When MgGeO2 (space group R-3m) is calculated with SCAN, the hole mass (harmonic mean over directions) is 0.534 m_e.
When rutile SnO2 (space group P4_2/mnm) is calculated with AM05, the hole mass (harmonic mean over directions) is 1.463 m_e.
When zinc-blende BP (space group F-43m) (+1.12% shear strain between [110] and [001]) is calculated with GFN1-xTB (tight binding), the hole mass (harmonic mean over directions) is 0.238 m_e, the energy relative to the unstrained cell is 0.740 meV/atom and the shear stress is 1.779 GPa.
When dolomite CaMgC2O6 (-3% biaxial strain in the (0001) plane) is calculated with GGA-PBE (remark: doubtful), the hole mass (harmonic mean over directions) is 3.496 m_e.
When B3 BeTe (+0.5% uniaxial strain along [111]) is calculated with PBE+D3(BJ), the hole mass (harmonic mean over directions) is 0.269 m_e.
When wurtzite BAs is calculated with GGA-PBE, the hole mass (harmonic mean over directions) is 0.295 m_e, the shear modulus (Hill average) is 126.6 GPa, the Young's modulus (Hill average) is 288.0 GPa, the elastic constant C11 is 317.9 GPa and the elastic constant C12 is 52.21 GPa. In experiments on BAs (cubic, F-43m), the Young's modulus is 388 GPa (single crystal). In experiments on BAs (zincblende, F-43m), the shear modulus is 128 GPa (single crystal, averaged).
When Ge2STe (space group R3m) is calculated with LDA (VWN), the hole mass (harmonic mean over directions) is 0.218 m_e.
When rock-salt LiI (-1.5% biaxial strain in the (001) plane) is calculated with GGA-PBE, the hole mass (harmonic mean over directions) is 0.639 m_e.
We ran GGA-PBE on zinc-blende ZnS (space group F-43m) (at 7.5 GPa) and found that its hole mass (harmonic mean over directions) is 0.374 m_e. In the lab, ZnS (zincblende, F-43m) at ambient pressure shows a hole mass of 0.59 m_e (300 K).
When BaCu2Se2 (space group I4/mmm) (-0.5% biaxial strain in the (001) plane) is calculated with GGA-PBE (remark: doubtful), the hole mass (harmonic mean over directions) is 0.280 m_e.
We ran LDA on B2PSb (space group P-4m2) (at 2 GPa) and found that its hole mass (harmonic mean over directions) is 0.243 m_e.
We ran GGA-PBEsol on NaMgAs (space group P4/nmm) and found that its hole mass (harmonic mean over directions) is 0.253 m_e.
When rock-salt CaSe (space group Fm-3m) (+1.5% uniaxial strain along [001]) is calculated with GGA-PBE, the hole mass (harmonic mean over directions) is 0.405 m_e, the energy relative to the unstrained cell is 1.742 meV/atom and the uniaxial stress, positive in tension is 1.340 GPa.
When K2Te (space group Fm-3m) (+1% biaxial strain in the (001) plane) is calculated with GGA-PBE (remark: doubtful), the hole mass (harmonic mean over directions) is 2.422 m_e.
When 3C-SiC (space group F-43m) (-1% uniaxial strain along [001]) is calculated with GGA-PBE, the hole mass (harmonic mean over directions) is 0.496 m_e, the energy relative to the unstrained cell is 1.050 meV/atom and the uniaxial stress, positive in tension is -3.182 GPa. In the lab, unstrained SiC (3C, F-43m) shows a hole mass of 0.45 m_e.
We ran r²SCAN on TiSi3C4 (space group P-4m2) (+1% biaxial strain in the (001) plane) and found that its hole mass (harmonic mean over directions) is 0.654 m_e, its energy relative to the unstrained cell is 2.365 meV/atom and its mean in-plane stress, positive in tension is 3.708 GPa.